Simulation summary

Calculations on O in an interstitial position neighboring O in an interstitial position in Ge (at the measured lattice, charge 0, atom: Ge with 2 O at 1.79 Å and 2 Ge at 2.40 Å, 1.8 Å from the defect) with r2SCAN yield a Ge Bader charge q (ground state) of 1.06 e and a change in Ge Bader charge relative to the perfect crystal of 1.06 e.
Calculations on a Ge atom (in Cl3Ge; bonded to 3 Cl, and to Si of the surface) of reacted GeCl4 (split into Cl3Ge (on Si) and Cl (on Si)) on Si(100)-(2×1) with the dangling bond of every dimer atom saturated by one H (at a coverage of 0.85/nm²) with r2SCAN on r2SCAN+rVV10 geometries (remark: other products may be lower) yield a ground-state QTAIM charge of Ge of 1.21 e, a Bader charge of Ge with the core hole (hole charge included) of 1.17 e and a Bader electrons gained by the adsorbate upon core-hole creation (overestimates the charge transfer) of 0.50.
Calculations on a F substitutional on O neighboring a Ge substitutional on Zr in monoclinic ZrO2 (charge -1, on the O site with 3 Zr at 2.05 to 2.16 Å, atom: Ge with 4 O at 1.93 to 2.39 Å and 1 F at 2.38 Å, part of the defect) with r2SCAN yield a Ge Bader charge q (ground state) of 1.45 e.
Calculations on a Ta substitutional on Si in zincblende SiGe (ordered alloy, q = +1) with r2SCAN (remark: leaves out electrons in basins with no nucleus) yield a Bader effective charge of an individual Ge atom at a distance of 1.9 Å from the defect center of -0.12 e, a Ge Bader charge (mean of 2 atoms, 2.2 Å from defect centre) of -0.30 e, a Bader effective charge of an individual Si atom at a distance of 3.1 Å from the defect center of -0.02 e, a Si Bader charge (mean of 2 atoms, 3.2 Å from defect centre) of -0.04 e, a Bader effective charge of an individual Ge atom at a distance of 3.3 Å from the defect center of -0.25 e and a Ge Bader charge (mean of 3 atoms, 3.8 Å from defect centre) of -0.41 e.
Calculations on a F substitutional on O neighboring a Ge substitutional on Al in α-Al2O3 (#167) (charge 0, atom: Ge with 5 O at 1.97 to 2.34 Å and 1 F at 2.33 Å, part of the defect) with r2SCAN yield a Ge Bader charge q (ground state) of 1.38 e.
Calculations on Ge solute atom at an Al lattice site near the I1 SF on (0001) of AlN (#186) (in the q = +1 charge state) with r2SCAN yield a Bader charge of Ge at the site nearest the fault plane of 2.07 e, a shortest interatomic distance from Ge at the site adjacent to the fault plane (closest site) of 1.872 Å, a net atomic charge of Ge from Bader analysis, far from the fault of 2.08 e and a Ge nearest-neighbour distance far from the fault plane of 1.872 Å.
With PBEsol, we obtain for decohesion at a (0001) layer of germanium atoms substituting for cobalt in Co (#194) (4.78 Ge atoms/nm² (1 per 4 primitive surface cells), charge-neutral supercell, cleaved between atomic layers 1.98 Å apart, Ge on the relaxed cleavage surface) a q_Bader(Ge) of -0.01 e, a closest Ge-Co contact of 2.47 Å, a z(Ge) − z(topmost host atom) of 0.25 Å and a μ(Ge) of 0.07 μB.
With r2SCAN, we obtain for interstitial Ge in a-SiN:H with 20 at.% H (in the +2 charge state, mean over the most stable site of each cell) (remark: the glass is a bond-switching model; the guest binds to a flaw of the glass in some cells) a net atomic charge of Ge from Bader analysis of 1.17 e and a net spin magnetization of 0 μB.